Within LDA, monoclinic HfO2, space group P21/c, with Y on 12.5% and W on 6.25% of cation sites (relaxed lattice parameters and positions (zero stress), one Hf26Y4W2O64 SQS, no configurational averaging) (remark: not checked against measurements) is found to have a min(apc, bpc, cpc) of 5.078 Å, an intermediate-length cell edge in the pseudocubic setting of 5.165 Å and a longest pseudocubic axis of 5.225 Å.
Within CCSD(T)//ωB97X-D3(BJ), Si(OCH3)2(OH)2 + H2O → Si(OCH3)(OH)3 + CH3OH (gas-phase protonolysis) is found to have an enthalpy change of the reaction at 298 K of 4.1 kJ/mol.
An In atom (bonded to 6 O; 3.54 Å from the defect) at an O vacancy holding one H (charge +1; as H on metal; the missing O was bonded to 3 In and 1 Ga; nearest metals Ga at 2.0 Å, In at 2.1 Å, In at 2.2 Å, In at 2.4 Å and In at 3.6 Å) in indium gallium oxide (amorphous, 3 In per 1 Ga) was studied in HSE06 on r²SCAN geometries (remark: such values missed their lab check, which had only other elements; a learned potential made the glass; the sign means little, as η is near 1), where its ¹¹⁵In quadrupolar coupling constant C_Q equals 225 MHz.
Within r²SCAN+rVV10, MoCl5 on an otherwise clean Cu(100) surface (molecular adsorbate, areal density 0.99 nm⁻²) is found to have a surface preparation energy (distortion to the adsorption geometry) of 0.12 eV, an adsorbate strain energy (distortion/interaction analysis) of 1.95 eV, an adsorbate-slab interaction energy, excluding deformation energies of -6.51 eV, a non-local van der Waals contribution to the adsorption energy of -0.76 eV, a zero-point energy change upon adsorption (ΔZPE) of 0.00 eV and a highest adsorbate harmonic frequency of 372 cm-1.
a regular silicon–oxygen bond near the interface of SiO2 on the polar faces of 4H-SiC (model 3) (0.2 Å into the amorphous SiO2 from interface 1, the Si face, (0001), of 4H-SiC against SiO2, total charge 0, reaction: Si-O + H2O → Si-OH + H-O) was studied in HSE06 (remark: one path at one site in one model; an end point may not be fully relaxed; not checked against measurements), where its initial-state energy, EIS, with the lone neutral site and H2O in the gas phase as the energy zero equals 0.00 eV and its FS energy referenced to the separated reactants, neutral site and gas-phase H2O equals -0.23 eV.
The etch step *Ta + *OH + HF(g) + HF(g) → *Ta-F + HF(g) + H2O(g) (HF turning OH into H2O, with a second HF as the proton's relay) on amorphous Ta2O5 with 4.7 OH per nm² (at a site with one Ta that starts bonded to O at 1.88, O at 1.89, O at 1.90, O at 1.91 and O at 2.05 Å, 1.27 nm² cell) was studied in RPBE//r²SCAN+rVV10 (remark: not checked against measurements; a barrierless path may exist; a higher saddle may lie on the way; a lower path may exist; one patch of a glass that a learned potential made; the surface is metastable, as it has a lower form), where its E(TS) − E(adsorbed reactants) equals 0.54 eV, its relative TS energy (separated reactants = 0) equals -0.34 eV, its reverse activation barrier with respect to the adsorbed final state equals 0.78 eV and its overall energy barrier (largest increase from any state to a subsequent one, including desorption) equals 0.63 eV.
The reaction O-H* + ZrCp(NMe2)3 → O-Zr(C5H5)(NMe2)2* + HNMe2 (first ligand exchange) on hydroxylated bixbyite In2O3(111) (3.4 bridging OH nm⁻²) (surface supercell of 1.78 nm²) was studied in r²SCAN+rVV10, where its new Zr-O bond length in the product equals 2.01 Å.
C on O's site next to a vacancy of O in monoclinic HfO2 (P21/c) (on the O site with 4 Hf neighbours at a mean 2.20 Å and the O site with 3 Hf neighbours at a mean 2.08 Å, net spin 0 μB at charge +2 and 1 μB at charge +1, in a metastable form at charge +2) was studied in HISS + one-dimensional multiphonon theory with HSE06 coupling (remark: one charge is never the lowest (negative U); a lower electronic state was found; the carrier changes its orbital on the way; one vibration describes it poorly; the host also self-traps holes; such values missed their lab check badly, and real capture can be far faster), where its direct multiphonon hole capture cross-section at room temperature, charge state +1 equals 3e-21 cm².
gaseous SiMe3(CH2Ph) (name: (benzyl)trimethylsilane) was studied in G0W0@ωB97X-D3(BJ)//ωB97X-D3(BJ), where its binding energy of the occupied level numbered 7 from the HOMO, degenerate sets counted once equals 13.7 eV, its binding energy of the occupied level numbered 8 from the HOMO, degenerate sets counted once equals 14.2 eV, its binding energy of the occupied level numbered 9 from the HOMO, degenerate sets counted once equals 14.3 eV, its binding energy of the occupied level numbered 10 from the HOMO, degenerate sets counted once equals 14.5 eV, its binding energy of the occupied level numbered 11 from the HOMO, degenerate sets counted once equals 15.4 eV and its binding energy of the occupied level numbered 12 from the HOMO, degenerate sets counted once equals 15.6 eV.
Within r²SCAN+rVV10, Al,H-codoped polar orthorhombic Hf0.5Zr0.5O2 (Pca2₁) with Al on 6.25% of cation sites and H on 3.12% of anion sites (stress-free, one Hf15Zr15Al2O62H2 SQS, homogeneous ferroelectric reversal along the tetragonal-mediated path) is found to have an average relative displacement of anions and cations on polarization reversal of 0.494 Å and an effective charge of an anion over its travel of -1.92 e.
SrZrO3 (perovskite, 8 f.u.) with 1 Mg-for-Zr and 2 Nb-for-Zr substitutions (most stable configuration found, fully relaxed, P-1 symmetry, pseudocubic a ≤ b ≤ c) was studied in PBEsol on r²SCAN+rVV10 geometries (remark: not checked against measurements), where its average Born effective charge of Nb along the a axis equals 7.24 e, its bb component of the Born effective charge tensor averaged over Nb sites equals 6.60 e, its average dynamical effective charge of niobium in the c direction equals 6.61 e, its average Born effective charge of Zr along the a axis equals 5.94 e, its bb component of the Born effective charge tensor averaged over Zr sites equals 6.05 e and its average dynamical effective charge of zirconium in the c direction equals 6.05 e.
Within rev-vdW-DF2, gaseous AlC15H34NO, the monomer of Al2(C7H16NO)2(tBu)4 (C7H16NO has SMILES CC(C)(C)NCCC[O-]) (from the crystal with space group C2/c, 4 formula units per primitive cell, hypothetical packing copied from the Ga analogue, an ordered model of a disordered crystal) is found to have a dipole moment of 6.26 D.